tetragonal hafnium oxide, +1.6% [110] uniaxial strain by AK13 (remark: doubtful) => mh* (harmonic average over directions) 1.700 m0
CO2 (space group Pbcn) by r2SCAN+rVV10 (remark: doubtful) => mh* (harmonic average over directions) 3.565 m0
C6H10N22O4 (space group P-1, no. 2), at 3 gigapascals by HSE12s => calculated lowest direct bandgap 3.740 eV
CaCoNi2Ga4 (space group R-3m, no. 166), (10-10) biaxial strain, ε = -0.75% by r²SCAN => (10-10) out-of-plane strain 0.601 %
InAl7P2As6 (space group Pm) by PET-OMAD-S (machine-learned potential) => atomic volume 22.8 Å³/atom
Zr2TiPt4Si4 (space group Immm), -1.2% uniaxial strain along [010] by MACE-MPA-0 (machine-learned potential) => strain-induced change in total energy 1.598 meV per atom, σ (uniaxial, tension positive) -2.669 GPa
CsRbH2Cl4 (space group I422, no. 97) by GGA-PBEsol => lowest optical-branch frequency at the BZ center (negative for an imaginary mode) 37.13 cm-1
In3Al2P5 (space group R3m), -2% biaxial strain in the (11-20) plane by PET-OMat-S (machine-learned potential) => atomic volume 23.5 Å³/atom
Mn3IrRhSe8 (space group Cm, no. 8), at 1 gigapascals by PBEsol+DMFT (remark: not the ground state) => calculated energy band gap 0.00 eV
Sn2O3H2 (space group R-3, no. 148) by DD-RSH-CAM => calculated lowest direct bandgap 5.271 eV, median optical transition energy 11.83 eV
K2UO4 (space group I4/mmm), +1% biaxial strain in the (100) plane by r2SCAN+rVV10+SOC => calculated lowest direct bandgap 1.920 eV
Ba2TiSnO6 (space group Fm-3m, no. 225), -2.25% biaxial strain parallel to (001), zero out-of-plane strain by B3LYP => calculated energy band gap 5.20 eV
Ca2AlCrF10 (space group P-1), at 6 GPa by N12 => maximum spin magnetic moment on a single atom 2.752 Bohr magnetons
Ta4C3P (space group R-3m, no. 166) by GGA-PBEsol => electronic density of states near the Fermi level (within about 0.2 eV) 0.394 states/eV per atom
C10H2CuF12O4 (space group P-1, no. 2) by rVV10 => lowest optical-branch frequency at the BZ center (negative for an imaginary mode) 28.57 cm-1
C20H10I8O4 (space group P-1, no. 2) by r2SCAN+D3(BJ) => mh* (harmonic average over directions) 1.596 m0